DFT results

CoNi3Pd4 in P4/mmm
functional: r²SCAN
average volume per atom: 12.9 Å³ per atom